DFT results

We ran MACE-MPA-0 (machine-learned potential) on HfCrRuAl intermetallic in F-43m, No. 216 and found that its lowest q = 0 optical phonon frequency ν_opt (minus sign if imaginary) is 165.8 cm-1.

We ran PET-MAD-S 1.6 (machine-learned potential) on Nb2ZnAl3 in P63/mmc and found that its lowest q = 0 optical phonon frequency ν_opt (minus sign if imaginary) is 101.7 cm-1.

When NiCu2Al3 intermetallic in P4/mmm, No. 123 is calculated with DFT-PBEsol, the lowest q = 0 optical phonon frequency ν_opt (minus sign if imaginary) is 121.8 cm-1.

We ran PET-OMAD-S (machine-learned potential) on HgGe2S2 in R-3m, No. 166 and found that its lowest q = 0 optical phonon frequency ν_opt (minus sign if imaginary) is 19.24 cm-1.

We ran DFT-PBEsol on the tantalum copper germanide Ta5Cu4Ge4 in I4/m, No. 87 and found that its lowest q = 0 optical phonon frequency ν_opt (minus sign if imaginary) is 79.59 cm-1.

When Co5Pt6Cu in Cmmm is calculated with DFT-PBEsol, the lowest q = 0 optical phonon frequency ν_opt (minus sign if imaginary) is 82.88 cm-1.

When the copper bismuth oxide CuBiO3 in Pnma, No. 62 is calculated with DFT-PBEsol, the lowest q = 0 optical phonon frequency ν_opt (minus sign if imaginary) is 46.24 cm-1.

When NaHClBr in Cm is calculated with PET-OMAD-S (machine-learned potential), the lowest q = 0 optical phonon frequency ν_opt (minus sign if imaginary) is 70.80 cm-1.

When the zinc hafnium nitride ZnHfN2 in R-3m, No. 166 is calculated with PET-OMAD-S (machine-learned potential), the lowest q = 0 optical phonon frequency ν_opt (minus sign if imaginary) is 91.85 cm-1.

When Ta3Mo4Cr in P4/mmm is calculated with SevenNet-0 (machine-learned potential), the lowest q = 0 optical phonon frequency ν_opt (minus sign if imaginary) is 47.66 cm-1.

We ran EAM (force field) on NiAg2Cu4 intermetallic in R3m, No. 160 and found that its lowest q = 0 optical phonon frequency ν_opt (minus sign if imaginary) is 37.41 cm-1.

We ran DFT-PBEsol on InB2P2As in P3m1, No. 156 and found that its lowest q = 0 optical phonon frequency ν_opt (minus sign if imaginary) is 58.32 cm-1.